Within PBEsol, Be3Zn5S8 [No. 156] is found to have a lowest optical phonon at the zone centre (negative if imaginary) of 38.30 cm⁻¹, a mean electronic relative permittivity of 5.799, a lattice thermal conductivity across the c axis at 300 K of 20.66 W/(m K), a mean lattice thermal conductivity at 300 K with a single isotope of each element of 19.83 W/(m K), a long-wavelength refractive index (mean over directions) of 2.408 and a birefringence (extraordinary less ordinary index) of 0.038.

Within PET-MAD-S 1.6 (machine-learned potential), Cd4HgTe5 [R3m] (+3% shear strain between [11-20] and [0001]) (remark: without LO-TO splitting) is found to have a top optical phonon of 158 cm⁻¹.

Cu2CdSiTe2S2 [No. 42] was studied in HSE06, where its mean distance from Te to its 4 nearest neighbours equals 2.615 Å.

Within rMS-RPBEl, WNb2CN2 [No. 38] is found to have a density of states within about 0.2 eV of the Fermi level of 0.112 states/eV per atom.